Calculated properties

According to optB88-vdW, trigonal Rb₃K₃Pd₃SiC₅ (No. 143) (widely separated impurity pair) (remark: doubtful: it includes the strain energy of another functional's geometry) has a binding energy Eb of the defect pair (negative for attraction) of -0.542 eV. According to r2SCAN meta-GGA, a vanadium-on-Nb substitution in tetragonal NbCrN (No. 129) (dopant: V, 25%) has a mean density of states in a window of roughly ±0.4 eV centred on EF of 0.423 states/eV per atom. According to HSEsol, Y4NiRu3Ga (Cm) has a calculated band gap Eg of 0.00 eV. At the DFT (PBEsol) level, the point defect Zn_Ge in tetragonal UCu₂Ge₂ (No. 139) (sublattice concentration 1/10) shows a unit-cell parameter a of 3.980 Å, a c-axis length of 10.22 Å, an average bond length at the dopant site (5 nearest neighbors) of 2.379 Å and a relative change in mean atomic volume of -0.217 %. At the PET-MAD-S 1.6 (machine-learned potential) level, cubic Ta₁₂SnAu₃ (No. 202) shows a transverse sound velocity vt of the polycrystalline aggregate of 1.885 km s⁻¹ and a θD from elastic constants of 241.4 K. According to vdW-DF-cx, the point defect P_O in anticotunnite lithium oxide (sublattice concentration 1/16) has a net spin magnetisation per cell of 1 μ_B and a largest on-site spin moment of 0.516 μ_B. According to DFT (PBEsol), monoclinic Hf₇ZrSi₈ (No. 8) has a mean density of states in a window of roughly ±0.4 eV centred on EF of 0.277 states/eV per atom and an excess enthalpy over a mechanical mixture of Pnma HfSi and Pnma ZrSi of 0.191 meV/atom. At the HISS level, Bi substituting for Zr (8-fold site) in Mn5Si3-type Zr5Si3 (P63/mcm) (3.33% Bi) shows a mean density of states in a window of roughly ±0.4 eV centred on EF of 0.399 states/eV per atom.